We ran r2SCAN on an O atom (bonded to 1 In, 2 Ga and 1 Zn at 1.83 to 2.65 Å) in low-density amorphous InGaZnO4 (5.24 g/cm³) (defect-free, quenched sample 8) (remark: such values missed their lab check; a learned potential made the glass) and found that its oxygen-17 quadrupolar coupling C_Q is -3.30 MHz and its η (EFG) is 0.79.
We ran HISS on interstitial H in α-quartz SiO2 (P3221) (net spin 0 μB at charge +1 and 1 μB at charge 0) (remark: one charge is never the lowest (negative U)) and found that its mass-weighted lattice relaxation ΔQ between the +1 and 0 charge states is 4.50 amu^½ Å and its largest atom displacement on changing charge state, +1/0 is 1.55 Å.